r2SCAN on r2SCAN+rVV10 geometries gives a C atom (bonded to H, O and 2 C; C-O 1.42 Å, C-C 1.52 Å) of intact adsorbed Hf(OiPr)4 on adsorbate-free Ru(0001) (at a coverage of 0.63/nm²) (remark: a charge-transfer final state, so the main line may lie higher) an atoms-in-molecules (AIM) charge on C with the core vacancy present and its charge counted of -0.52 e and a Bader electrons gained by the adsorbate upon core-hole creation (overestimates the charge transfer) of 0.51. r2SCAN on r2SCAN+rVV10 geometries predicts that a C atom (bonded to 3 H and Pt; C-Pt 2.03 Å; one of 2 alike) of intact adsorbed Pt(MeCp)Me3 on bare β-Si3N4(0001) (coverage 0.67 per nm²) (remark: the surface is metastable, as it has a lower form; partly dissociated, with a bond stretched by over 18%; at best metastable, as a reacted form is lower) has a ground-state Bader charge of C of -0.11 e, an atoms-in-molecules (AIM) charge on C with the core vacancy present and its charge counted of -1.05 e, a Bader electrons gained by the adsorbate upon core-hole creation (overestimates the charge transfer) of 0.16 and a range of initial-state C 1s core-level shifts among like atoms (max − min) of 0.36 eV. r2SCAN on r2SCAN+rVV10 geometries gives a C atom (in C6H18BiClSbSi2; bonded to 3 H and Si; one of 6 alike) of the adsorbed product of the step O-BiCl2* + Sb(SiMe3)3 → O-BiCl(Sb(SiMe3)2)* + SiMe3Cl (earlier: BiCl3 binds at O-H and loses Cl as HCl) on α-cristobalite SiO2(101) slab with single (Q3) silanols at a coverage of 4.9 nm⁻² (at a coverage of 0.61/nm²) (remark: the product may have lower forms) a ground-state Bader charge of C of -0.73 e and a range of initial-state C 1s core-level shifts among like atoms (max − min) of 0.72 eV. r2SCAN on r2SCAN+rVV10 geometries gives a C atom (bonded to 3 H and N; one of 8 alike) of intact adsorbed Hf(NMe2)4 on AlN(10-10) with one NH2 on each surface Al atom and one H on each surface N atom (at a coverage of 1.08/nm²) a ground-state Bader charge of C of 0.40 e, an atoms-in-molecules (AIM) charge on C with the core vacancy present and its charge counted of -0.74 e, a Bader electrons gained by the adsorbate upon core-hole creation (overestimates the charge transfer) of 0.09 and a range of initial-state C 1s core-level shifts among like atoms (max − min) of 0.69 eV. r2SCAN on r2SCAN+rVV10 geometries gives a surface C atom (bonded to H and 3 Si; level with the adsorbate-free surface's top heavy atom) beside reacted acetylacetone (enol) (split into C5H7O2 (on C and Si) and H (on C)) on bare 4H-SiC(11-20) (coverage 0.93 per nm²) (remark: other products may be lower) a ground-state Bader charge of C of -2.19 e and an atoms-in-molecules (AIM) charge on C with the core vacancy present and its charge counted of -2.10 e. r2SCAN on r2SCAN+rVV10 geometries predicts that a C atom (in C11H24HfN3, which has no bond to the surface; bonded to H, 2 C and Hf; one of 5 alike) of reacted HfCp(NMe2)3 (turned into C11H24HfN3 (with H from the slab, with no bond to the surface)) on TiN(111), with a full layer of O in the places of the next N, and H on one O in three (coverage 0.62 per nm²) (remark: an idealized termination; other products may be lower) has a ground-state Bader charge of C of -0.21 e and a range of initial-state C 1s core-level shifts among like atoms (max − min) of 0.42 eV. r2SCAN on r2SCAN+rVV10 geometries gives a C atom (bonded to 3 H and C) of intact adsorbed acetic acid on bare Cu(100) (coverage 0.99 per nm²) a ground-state Bader charge of C of 0.00 e. r2SCAN on r2SCAN+rVV10 geometries gives a C atom (in CH3O3S; bonded to 3 H and S) of reacted MeSO3H (split into CH3O3S (on Cu) and H (on O)) on clean Cu2O(111) surface (at a coverage of 0.81/nm²) (remark: another termination may be more stable; the surface is metastable, as it has a lower form; includes a rearrangement of the slab; other products may be lower) a ground-state Bader charge of C of -0.15 e. r2SCAN on r2SCAN+rVV10 geometries gives a C atom (in CH3AlCl; bonded to 3 H and Al) of reacted AlMe2Cl (split into CH3AlCl (on Ga and N) and CH3 (on Ga)) on clean GaN(10-10) surface (at a coverage of 1.01/nm²) (remark: other products may be lower) a ground-state Bader charge of C of -0.72 e, an atoms-in-molecules (AIM) charge on C with the core vacancy present and its charge counted of -1.39 e and a Bader electrons gained by the adsorbate upon core-hole creation (overestimates the charge transfer) of 0.19. r2SCAN on r2SCAN+rVV10 geometries gives a C atom (bonded to 3 H and O; one of 3 alike) of intact adsorbed Al(OMe)3 on α-Al2O3 (0001) (hydroxylated, bridging OH: 15.3 nm⁻²) (at a coverage of 0.73/nm²) a ground-state Bader charge of C of 0.52 e, an atoms-in-molecules (AIM) charge on C with the core vacancy present and its charge counted of -0.55 e, a Bader electrons gained by the adsorbate upon core-hole creation (overestimates the charge transfer) of 0.09 and a range of initial-state C 1s core-level shifts among like atoms (max − min) of 0.22 eV. r2SCAN on r2SCAN+rVV10 geometries gives a C atom (bonded to 2 H and C, and to Al of the surface; one of 2 alike) of intact adsorbed C2H4 on bare Al(111) (coverage 0.91 per nm²) a ground-state Bader charge of C of -0.65 e, an atoms-in-molecules (AIM) charge on C with the core vacancy present and its charge counted of -1.31 e and a Bader electrons gained by the adsorbate upon core-hole creation (overestimates the charge transfer) of 0.53. r2SCAN on r2SCAN+rVV10 geometries gives a C atom (bonded to 2 C and Co, and to Ge of the surface) of intact adsorbed dicobalt hexacarbonyl tert-butylacetylene on clean (100) surface of germanium with p(2×2) ordering of buckled dimers (at a coverage of 0.78/nm²) (remark: partly dissociated, with a bond stretched by over 18%) a ground-state Bader charge of C of -0.39 e, an atoms-in-molecules (AIM) charge on C with the core vacancy present and its charge counted of -1.21 e and a Bader electrons gained by the adsorbate upon core-hole creation (overestimates the charge transfer) of 0.51. r2SCAN on r2SCAN+rVV10 geometries gives a C atom (in C9H9O3Ru; bonded to 2 H, C and Ru; C-C 1.43 Å, C-Ru 2.18 Å) of the adsorbed product of the step Ru(dmbd)(CO)3 → C9H9O3Ru* + H* (Ru(dmbd)(CO)3 dissociates at a C-H bond of one of the diene's methyls; dmbd = 2,3-dimethylbutadiene) on Pt(111) with a quarter monolayer of O adsorbed at fcc hollows in a (2×2) pattern (at a coverage of 0.94/nm²) (remark: the program warned about the relaxation's electronic state; the product may have lower forms) a ground-state Bader charge of C of -0.15 e, an atoms-in-molecules (AIM) charge on C with the core vacancy present and its charge counted of -1.15 e and a Bader electrons gained by the adsorbate upon core-hole creation (overestimates the charge transfer) of 0.83. r2SCAN on r2SCAN+rVV10 geometries gives a C atom (in CH3; bonded to 3 H, and to Zn of the surface) of reacted GaMe3 (split into C2H6Ga (on F and O) and CH3 (on Zn)) on fluorinated ZnO(10-10) surface of wurtzite, 11.9 F per nm² (at a coverage of 0.75/nm²) (remark: the surface is metastable, as it has a lower form; other products may be lower) a ground-state Bader charge of C of -0.31 e, an atoms-in-molecules (AIM) charge on C with the core vacancy present and its charge counted of -1.19 e and a Bader electrons gained by the adsorbate upon core-hole creation (overestimates the charge transfer) of 0.46. r2SCAN on r2SCAN+rVV10 geometries gives a C atom (in C12H29N3Ta; bonded to 2 H, N and C; one of 4 alike) of the adsorbed product of the step O-H* + Ta(NtBu)(NEt2)3 → O-Ta(NtBu)(NEt2)2* + HNEt2 on HfO2(001) (monoclinic, hydroxylated, bridging OH at 7.6 nm⁻²) (at a coverage of 0.95/nm²) (remark: the product may have lower forms) a ground-state Bader charge of C of 0.39 e, an atoms-in-molecules (AIM) charge on C with the core vacancy present and its charge counted of -0.75 e, a Bader electrons gained by the adsorbate upon core-hole creation (overestimates the charge transfer) of 0.15 and a range of initial-state C 1s core-level shifts among like atoms (max − min) of 0.42 eV.